Crystal & Space group & System & Functional & Result \\
\hline
(110)-oriented VCo2Al surface & Fm-3m & 6.0 Å thick film & DFT-PBEsol & average DOS within approximately ±0.2 eV of the Fermi level 0.971 states/eV per atom; near-EF spin polarization 1.95 %; largest local magnetic moment (spin contribution) 0.221 Bohr magnetons \\
ordered Al0.5Ga0.5Sb & P-4m2 & - & DFT (LDA) & cell volume per atom 28.5 Å³ per atom \\
(10-10)-oriented CdAl surface & R-3m & 6.0 Å thick film & DFT-PBEsol & mean nearest-neighbour (NN) spacing 2.891 Å; distance between the top and bottom atomic planes of the slab 5.314 Å; minimum distance between any two atoms 2.826 Å \\
(110)-oriented MoReS2Te2 surface & Imm2 & 15.1 Å thick film & DFT-PBEsol & average DOS within approximately ±0.2 eV of the Fermi level 0.307 states/eV per atom \\